Formula & Case & Functional & ΔE$_{ZPE}$ of activation [eV] & ΔZPE of reaction (to separated products) [eV] \\
\hline
otherwise H-saturated Si(001)(2×1) & reaction SiH2* → Si* + H2(g) (elimination from an adsorbed fragment; the group's H leaves with one of its own H atoms) bridging neighbouring atoms of two dimers in one row (Si and Si), 2.36 nm² slab cell & r2SCAN+rVV10 & -0.11 & -0.15 \\